With r2SCAN, we obtain for titanium aluminide (TiAl) [#123] (L1₀, equal biaxial tensile strain in (001), normal direction relaxed) (remark: run without spin, though a magnetic state lies lower at the highest stress) an interatomic distance of the Ti-Ti neighbours stretched most by the load at 0% biaxial strain of 2.811 angstrom, an interatomic distance of the Ti-Ti neighbours stretched most by the load at 0.8% biaxial strain of 2.833 angstrom, an interatomic distance of the Ti-Ti neighbours stretched most by the load at 2% biaxial strain of 2.867 angstrom, an interatomic distance of the Ti-Ti neighbours stretched most by the load at 4% biaxial strain of 2.923 angstrom and an interatomic distance of the Ti-Ti neighbours stretched most by the load at 6% biaxial strain of 2.980 angstrom.